Computed values

Calculations on rhombohedral Mg2Cd3Se3Te2 in R3m with r2SCAN meta-GGA yield a V/N of 30.4 A^3/atom.

Calculations on trigonal Sr2PtSn6 in P-3m1 with PET-MAD-S 1.6 (machine-learned potential) (remark: without LO-TO splitting) yield a highest Γ-point phonon frequency of 150 cm^-1.